Simulation summary

| Crystal | System | Theory | Remark | Result |
|---|---|---|---|---|
| Al-terminated θ-CuAl₂(001) surface with one Al atom at 4.7 Å depth replaced by Sb | - | RPBE on rescaled rev-vdW-DF2 geometries | the same calculation in rev-vdW-DF2 missed its lab check on pure metals | formation energy of substitutional Sb at the Al site relative to SbH₃(g) − 3/2 H₂(g) and Al(s) -0.07 eV |
| intermediate in the aqueous cleavage of the Ge-Ge bond of Ge(GeH3)(OH)2-GeH3 (a cluster model of germanium) by water (helped by H3PO4) | 3 further explicit waters, etchant at 1 mol/L, direct path with no adduct; at this point: with the bond broken and a new group on the center | B3LYP-D4/C-PCM | - | Ge(central)–Ge(leaving) bond length 4.276 angstrom |
| breakdown of CH₂C(C)O already adsorbed on ruthenium (0001) into CH₂* and CCO* | - | r2SCAN+rVV10//rev-vdW-DF2 | not checked against measurements | ΔE_rxn (species adsorbed separately) -0.24 eV |
| O vacancy with one H inside, in amorphous InGaO (cation ratio In:Ga = 1:5) | charge: 0, H–In bonds: 1.80 Å and 2.33 Å, nearest O to H: 2.49 Å | r2SCAN meta-GGA | a learned potential made the glass | net atomic charge of H from Bader analysis -0.39 e |